{"formula": "monoclinic ZrO2", "case": "titanium replacing zirconium, charge -1, spin 1/2, about C1 symmetry, nucleus: Zr with 7 O at 2.08 to 2.27 Å, 3.45 Å from the atom with the most spin", "xc": "DD-PBE0 on HSE06 geometries", "remark": "not checked against measurements", "⁹¹Zr quadrupole coupling constant CQ [MHz]": -18.4}